- Ni$_{7}$Ge (Fm$\bar{3}$m, no. 225), Al dopant on a Ge site, on 1 of 4 sublattice sites: PBEsol+DMFT largest persistent d-electron local moment in the paramagnet 0.272 μB, largest instantaneous d-shell moment m$_{inst}$ 1.049 μB
- (100) BaMnP surface (P4/nmm, no. 129), t$_{film}$ = 9.4 Å: PBEsol+DMFT largest persistent d-electron local moment in the paramagnet 2.575 μB, largest instantaneous d-shell moment m$_{inst}$ 2.932 μB
- MnCu$_{3}$Te$_{4}$ (P$\bar{4}$3m, no. 215), neutral Mn-on-Te antisite defect, 32-atom simulation cell: PBEsol+DMFT largest persistent d-electron local moment in the paramagnet 4.103 μB, largest instantaneous d-shell moment m$_{inst}$ 4.157 μB
- VNi$_{6}$Si (P4/mmm, no. 123), neutral missing vanadium atom, 32-atom simulation cell: PBEsol+DMFT largest persistent d-electron local moment in the paramagnet 0.095 μB, largest instantaneous d-shell moment m$_{inst}$ 1.882 μB
- La$_{2}$Ni$_{3}$AgSi$_{4}$ (P$\bar{4}$m2, no. 115), neutral Ag self-interstitial, 30-atom simulation cell: PBEsol+DMFT largest persistent d-electron local moment in the paramagnet 0.066 μB, largest instantaneous d-shell moment m$_{inst}$ 1.006 μB
- Co$_{2}$PtCu$_{4}$Al$_{3}$ (P3m1, no. 156): PBEsol+DMFT largest persistent d-electron local moment in the paramagnet 0.938 μB, largest instantaneous d-shell moment m$_{inst}$ 1.556 μB
- NbCo$_{2}$Te$_{3}$ (P2$_{1}$/m, no. 11), 2D form, N = 2 layers: PBEsol+DMFT largest persistent d-electron local moment in the paramagnet 1.039 μB, largest instantaneous d-shell moment m$_{inst}$ 1.754 μB, effective mass enhancement 2.079
- MgHf$_{2}$Ni$_{2}$ (P4/mbm, no. 127): PBEsol+DMFT largest persistent d-electron local moment in the paramagnet 0.033 μB, largest instantaneous d-shell moment m$_{inst}$ 1.030 μB, effective mass enhancement 1.062